Formula	Symmetry	System	Functional	Result
hexagonal EuCo2Al9	P6/mmm	at 15 GPa	GGA-PBEsol	net magnetic moment μ 0.58 μ_B/atom
HfPtGe2	Pmn21	+1% biaxial strain in the (001) plane	r²SCAN	cell parameter a 3.842 angstrom; lattice constant b 5.859 angstrom; lattice constant c 6.395 angstrom; calculated density 11.97 g cm⁻³; mean nearest-neighbour distance 2.623 angstrom; shortest Ge nearest-neighbour distance 2.583 angstrom